Computed values

With r²SCAN+rVV10, we obtain for a gain peak (mostly the O-H stretch of hydrogen-bonded OH bonded to Si) in the infrared difference spectrum (after less before, reacting groups only, field normal to the surface, 20 cm-1 line width) of the step O-H* + HfCp2Cl2 → O-Hf(C5H5)2Cl* + HCl on α-cristobalite SiO2(101) with 4.9 single silanols per nm² (1.6 nm² cell) (remark: such values missed their lab check in r2SCAN+rVV10; the product may have lower forms) a harmonic frequency of 3558 cm^-1.